Computed values

compound	space group	theory	energy of formation [eV per atom]
Co5Pt	C2/m	r2SCAN meta-GGA	-0.03